{"formula": "4H-silicon carbide", "case": "complex formed by phosphorus substituting for carbon and vanadium substituting for silicon, minimum-energy configuration at every charge state", "xc": "HSE06", "remark": "not checked against measurements", "formation enthalpy change ΔHf of the defect (q = +2, EF = E_VBM) at -1.5% hydrostatic volumetric strain [meV]": 250, "formation enthalpy change ΔHf of the defect (q = +2, EF = E_VBM) at +1.5% hydrostatic volumetric strain [meV]": -243, "ΔE_form (-2% biaxial strain, (001) plane, q = +2, EF at VBM) [meV]": 1058, "ΔE_form (+2% biaxial strain, (001) plane, q = +2, EF at VBM) [meV]": -658, "ΔE_form (-1% strain, uniaxial stress ∥ [100], q = +2, EF at VBM, most stable orientation) [meV]": 305, "ΔE_form (+1% strain, uniaxial stress ∥ [100], q = +2, EF at VBM, most stable orientation) [meV]": -102}